[PBEsol on r2SCAN+rVV10 geometries] 12-cation-layer α-Al2O3(10-10) slab (corundum, R-3c) in vacuum, indexed on a 4.8 × 4.8 × 13.0 Å cell, with 3 H2O taken up on each face per 62 Å² cell (remark: not checked against measurements): total energy minus the energies of α-phase bulk (corundum, R-3c) and isolated H2O at 0 K = 117.6 meV per cation